Q: What does HSE06 hybrid DFT give for C substituting for N in Ca2N (R-3m) (1 in 16)?
A: The energy of substitution is 3.47 eV.

Q: What does HSE06 hybrid DFT give for Vac_{Si}^0 (site 7 of 8) in GeSi11 (Fmm2, orthorhombic) (36-atom cell, Ge-rich) (remark: doubtful: it includes the strain energy of another functional's geometry)?
A: The defect formation enthalpy ΔH_f is 4.12 eV.